Calculations on manganese telluride (MnTe) in F-43m with r2SCAN+rVV10 yield a relative energy of the rock-salt form of 28 meV per atom.

Calculations on gamma-silver iodide with DFT (r2SCAN) yield a relative energy of the rock-salt form of 37 meV per atom.